Simulation summary

formula & space group & method & result \\
\hline
GdInO3 & P63cm & r2SCAN & mean net atomic charge of Gd from Bader analysis 2.18 e; mean net atomic charge of In from Bader analysis 1.89 e; mean net atomic charge of O from Bader analysis -1.36 e \\
MoFe3Ir12 & P4/mmm & r2SCAN & mean net atomic charge of Mo from Bader analysis 1.26 e; mean net atomic charge of Fe from Bader analysis 0.92 e; mean net atomic charge of Ir from Bader analysis -0.33 e \\
Hf3NbZn8 & P3m1 & r2SCAN & mean net atomic charge of Hf from Bader analysis 1.16 e; mean net atomic charge of Nb from Bader analysis 0.49 e; mean net atomic charge of Zn from Bader analysis -0.49 e \\
SrPd3Bi2 & C2/m & r2SCAN & mean net atomic charge of Sr from Bader analysis 1.41 e; mean net atomic charge of Pd from Bader analysis -0.50 e; mean net atomic charge of Bi from Bader analysis 0.04 e \\
Cs2SrPa2O7 & I4/mmm & r2SCAN & mean net atomic charge of Cs from Bader analysis 0.84 e; mean net atomic charge of Sr from Bader analysis 1.67 e; mean net atomic charge of Pa from Bader analysis 2.92 e; mean net atomic charge of O from Bader analysis -1.31 e \\
Ba2LaNbO6 & I4/m & r2SCAN & mean net atomic charge of Ba from Bader analysis 1.58 e; mean net atomic charge of La from Bader analysis 2.09 e; mean net atomic charge of Nb from Bader analysis 2.87 e; mean net atomic charge of O from Bader analysis -1.35 e \\
LaAgAu & P-6m2 & r2SCAN & mean net atomic charge of La from Bader analysis 1.58 e; mean net atomic charge of Ag from Bader analysis -0.52 e; mean net atomic charge of Au from Bader analysis -1.06 e \\
Ni9GeAs2 & P4/mmm & r2SCAN & mean net atomic charge of Ni from Bader analysis 0.01 e; mean net atomic charge of Ge from Bader analysis 0.20 e; mean net atomic charge of As from Bader analysis -0.16 e \\
Os2OBr8 & C2/m & r2SCAN+rVV10 & mean net atomic charge of Os from Bader analysis 1.46 e; mean net atomic charge of O from Bader analysis -0.83 e; mean net atomic charge of Br from Bader analysis -0.26 e \\
CmCu2P2 & P-3m1 & r2SCAN & mean net atomic charge of curium from Bader analysis 1.54 e; mean net atomic charge of Cu from Bader analysis 0.28 e; mean net atomic charge of P from Bader analysis -1.05 e \\
Sc3TiIn4 & P4/mmm & r2SCAN & mean net atomic charge of Sc from Bader analysis 1.22 e; mean net atomic charge of Ti from Bader analysis 0.95 e; mean net atomic charge of In from Bader analysis -1.15 e \\
ErCrO4 & I4122 & r2SCAN+U & mean net atomic charge of Er from Bader analysis 2.27 e; mean net atomic charge of Cr from Bader analysis 2.11 e; mean net atomic charge of O from Bader analysis -1.10 e \\
RbKNa2Te2 & P4mm & r2SCAN+rVV10 & mean net atomic charge of Rb from Bader analysis 0.76 e; mean net atomic charge of K from Bader analysis 0.80 e; mean net atomic charge of Na from Bader analysis 0.81 e; mean net atomic charge of Te from Bader analysis -1.58 e \\
C9H16N2O7S & P21 & r2SCAN+rVV10 & mean net atomic charge of C from Bader analysis 0.50 e; mean net atomic charge of H from Bader analysis 0.23 e; mean net atomic charge of O from Bader analysis -1.30 e; mean net atomic charge of N from Bader analysis -1.22 e; mean net atomic charge of S from Bader analysis 3.39 e \\
Ti4NbRu & C2/m & r2SCAN & mean net atomic charge of Ti from Bader analysis 0.80 e; mean net atomic charge of Nb from Bader analysis -0.75 e; mean net atomic charge of Ru from Bader analysis -2.47 e \\
Pd3Zn & P63/mmc & r2SCAN & mean net atomic charge of Pd from Bader analysis -0.19 e; mean net atomic charge of Zn from Bader analysis 0.57 e \\
Rb2YUS4 & P2/m & r2SCAN+rVV10 & mean net atomic charge of Rb from Bader analysis 0.79 e; mean net atomic charge of Y from Bader analysis 2.02 e; mean net atomic charge of U from Bader analysis 1.94 e; mean net atomic charge of S from Bader analysis -1.39 e \\
Ca2CdSbP & Cmc21 & r2SCAN+rVV10 & mean net atomic charge of Ca from Bader analysis 1.42 e; mean net atomic charge of Cd from Bader analysis 0.18 e; mean net atomic charge of Sb from Bader analysis -1.36 e; mean net atomic charge of P from Bader analysis -1.66 e \\
CsYSiO4 & P21/m & r2SCAN & mean net atomic charge of Cs from Bader analysis 0.88 e; mean net atomic charge of Y from Bader analysis 2.26 e; mean net atomic charge of Si from Bader analysis 3.28 e; mean net atomic charge of O from Bader analysis -1.61 e \\
RbI2Br4 & Fddd & r2SCAN+rVV10 & mean net atomic charge of Rb from Bader analysis 0.87 e; mean net atomic charge of I from Bader analysis 0.37 e; mean net atomic charge of Br from Bader analysis -0.40 e \\
In2Sb2O5Cl2 & P-1 & r2SCAN+rVV10 & mean net atomic charge of In from Bader analysis 1.97 e; mean net atomic charge of Sb from Bader analysis 1.92 e; mean net atomic charge of O from Bader analysis -1.28 e; mean net atomic charge of Cl from Bader analysis -0.68 e \\
BiFeSbO6 & P-3 & r2SCAN+U & mean net atomic charge of Bi from Bader analysis 2.35 e; mean net atomic charge of Fe from Bader analysis 1.94 e; mean net atomic charge of Sb from Bader analysis 3.06 e; mean net atomic charge of O from Bader analysis -1.22 e \\
Tl3YBi2Se6 & C2/m & r2SCAN+rVV10 & mean net atomic charge of Tl from Bader analysis 0.56 e; mean net atomic charge of Y from Bader analysis 1.95 e; mean net atomic charge of Bi from Bader analysis 1.16 e; mean net atomic charge of Se from Bader analysis -0.99 e \\
LiSrSbS3 & P21/c & r2SCAN & mean net atomic charge of Li from Bader analysis 0.90 e; mean net atomic charge of Sr from Bader analysis 1.56 e; mean net atomic charge of Sb from Bader analysis 1.16 e; mean net atomic charge of S from Bader analysis -1.21 e \\
SrTi2Pt2 & I4/mmm & r2SCAN & mean net atomic charge of Sr from Bader analysis 1.35 e; mean net atomic charge of Ti from Bader analysis 1.37 e; mean net atomic charge of Pt from Bader analysis -2.05 e \\
Au14GaGe & Amm2 & r2SCAN & mean net atomic charge of Au from Bader analysis -0.08 e; mean net atomic charge of Ga from Bader analysis 0.65 e; mean net atomic charge of Ge from Bader analysis 0.41 e \\
Ca2ScRh4As3 & P-4m2 & r2SCAN & mean net atomic charge of Ca from Bader analysis 1.40 e; mean net atomic charge of Sc from Bader analysis 1.51 e; mean net atomic charge of Rh from Bader analysis -0.70 e; mean net atomic charge of As from Bader analysis -0.51 e \\
Sc2Pd2Ag & P4/mbm & r2SCAN & mean net atomic charge of Sc from Bader analysis 1.63 e; mean net atomic charge of Pd from Bader analysis -1.36 e; mean net atomic charge of Ag from Bader analysis -0.53 e \\
Sc2W4Ga3C3 & C2/c & r2SCAN & mean net atomic charge of Sc from Bader analysis 1.57 e; mean net atomic charge of W from Bader analysis 0.91 e; mean net atomic charge of Ga from Bader analysis -0.54 e; mean net atomic charge of C from Bader analysis -1.72 e \\
Y8CN3S3 & R-3m & r2SCAN & mean net atomic charge of Y from Bader analysis 1.69 e; mean net atomic charge of C from Bader analysis -2.29 e; mean net atomic charge of N from Bader analysis -2.06 e; mean net atomic charge of S from Bader analysis -1.60 e \\
Ho2Te3 & Fddd & r2SCAN+rVV10 & mean net atomic charge of Ho from Bader analysis 1.77 e; mean net atomic charge of Te from Bader analysis -1.18 e \\
K2Ce(PO4)2 & P21/c & r2SCAN & mean net atomic charge of K from Bader analysis 0.88 e; mean net atomic charge of Ce from Bader analysis 2.52 e; mean net atomic charge of P from Bader analysis 3.86 e; mean net atomic charge of O from Bader analysis -1.50 e \\